Task: estimate the PBEsol result for theta-alumina (-3% biaxial strain in the (001) plane) (remark: doubtful).
Answer: energy relative to the unstrained cell 19.38 meV/atom

Task: estimate the PBE+D3(BJ) result for hexagonal NbSSe (space group P-6m2) (-3% uniaxial strain along [0001]).
Answer: energy relative to the unstrained cell 4.677 meV/atom and uniaxial stress, positive in tension -2.597 GPa

Q: What does PBE give for orthorhombic tantalum pentoxide (space group Cmmm) (+1.5% biaxial strain in the (001) plane)?
A: The energy relative to the unstrained cell is 10.06 meV/atom and the mean in-plane stress, positive in tension is 7.667 GPa.

Task: estimate the SevenNet-l3i5+D3(BJ) (machine-learned potential) result for cubic Ba2ZrTiO6 (space group Fm-3m) (+1.6% biaxial strain in the (110) plane).
Answer: energy relative to the unstrained cell 6.830 meV/atom and mean in-plane stress, positive in tension 4.785 GPa

Task: estimate the PET-OMAD-S (machine-learned potential) result for trigonal Ga2CS (space group P3m1) (+3% biaxial strain in the (0001) plane, other dimensions held).
Answer: energy relative to the unstrained cell 22.20 meV/atom and mean in-plane stress, positive in tension 6.981 GPa

Q: What does PBEsol give for Cu2ZnSnSe4 (space group I-42m) (-2.4% biaxial strain in the (110) plane)?
A: The energy relative to the unstrained cell is 9.376 meV/atom and the mean in-plane stress, positive in tension is -2.718 GPa.

Task: estimate the PET-OMAD-S (machine-learned potential) result for tetragonal BaSrScNbO6 (space group P4/nmm) (-2.4% uniaxial strain along [110]).
Answer: energy relative to the unstrained cell 7.452 meV/atom and uniaxial stress, positive in tension -7.613 GPa

Q: What does PBE give for ZnSiN2 (space group P3m1) (-0.5% uniaxial strain along [0001])?
A: The energy relative to the unstrained cell is 0.287 meV/atom and the uniaxial stress, positive in tension is -1.733 GPa.